{"compound": "As1 In1", "space_group": "P6_3mc", "system": "shear displacement of 1/3[-12-10] across the (10-10) slip plane, interplanar spacing 2.49 Å at the slip plane", "method": "PBEsol on r2SCAN geometries", "remark": "not checked against measurements", "γ_usf with in-plane atomic positions held fixed and relaxation along the plane normal [mJ/m²]": 753}
{"compound": "Rh", "space_group": "Fm-3m", "system": "shear displacement of 1/6[11-2] across the (111) slip plane, next to a pre-existing ISF, as in twin formation", "method": "PBEsol on r2SCAN geometries", "remark": "not checked against measurements", "unstable stacking-fault energy with the perfect crystal as zero, atoms relaxed only normal to the slip plane [mJ/m²]": 669, "GSFE at full slip relative to the perfect crystal, out-of-plane relaxation only [mJ/m²]": 212}
{"compound": "Cd1 S1", "space_group": "F-43m", "system": "shear displacement of 1/2[110] across the (001) slip plane, interplanar spacing 1.47 Å at the slip plane", "method": "HSE06 on r2SCAN geometries", "remark": "not checked against measurements", "unstable stacking fault energy γ_usf with in-plane relaxation also allowed [mJ/m²]": 1228}
{"compound": "Zn", "space_group": "P6_3/mmc", "system": "shear displacement of 1/3[-12-10] across the (10-11) slip plane", "method": "r²SCAN", "remark": "not checked against measurements", "γ_usf with in-plane atomic positions held fixed and relaxation along the plane normal [mJ/m²]": 598, "fraction of the full slip at which the generalized stacking fault energy peaks, relaxed only along the normal": 0.5, "theoretical shear strength from the maximum slope of the γ-surface slip path, with relaxation only perpendicular to the slip plane [GPa]": 7.86}
{"compound": "Mo", "space_group": "Im-3m", "system": "shear displacement of 1/2[1-11] across the (110) slip plane, 3% out-of-plane tensile strain, with work against the resulting constant stress counted in the energy", "method": "LDA on r2SCAN geometries", "remark": "not checked against measurements", "γ_usf with in-plane atomic positions held fixed and relaxation along the plane normal [mJ/m²]": 1273}
{"compound": "Hf", "space_group": "P6_3/mmc", "system": "shear displacement of 1/3[-12-10] across the (10-10) slip plane, 2% in-plane biaxial compression", "method": "RPBE on r2SCAN geometries", "remark": "not checked against measurements", "γ_usf with in-plane atomic positions held fixed and relaxation along the plane normal [mJ/m²]": 258}
{"compound": "O1 Zn1", "space_group": "P6_3mc", "system": "shear displacement of 1/3[2-1-10] across the (0001) slip plane, cut between bilayers, i.e. shuffle set", "method": "HSE06 on r2SCAN geometries", "remark": "not checked against measurements", "unstable stacking fault energy γ_usf with in-plane relaxation also allowed [mJ/m²]": 1177}
{"compound": "PdGe", "space_group": "Pnma", "system": "slip by [001] on (010), between atomic planes 1.78 Å apart, axes b < a < c", "method": "LDA on r2SCAN geometries", "remark": "not checked against measurements", "γ_usf with in-plane atomic positions held fixed and relaxation along the plane normal [mJ/m²]": 1353}